Calculated properties

* BiSbSe3 [R3m], under -0.5% of biaxial strain in the (0001) plane: PBE+D3(BJ) lattice constant a 4.065 Å, lattice constant c 28.39 Å
* Au5Sb [R32], Si substituting for Sb, 1 in 4: GGA-PBEsol lattice constant a 5.122 Å, lattice constant c 14.08 Å, mean distance from the doped site to its 12 nearest neighbours 2.887 Å, change in volume per atom -1.029 %
* hcp Ir: r²SCAN lattice constant a 2.736 Å, lattice constant c 4.430 Å
* bcc Sn: r²SCAN lattice constant a 3.774 Å, mean distance to the nearest neighbour 3.268 Å, mean distance from Sn to its 8 nearest neighbours 3.268 Å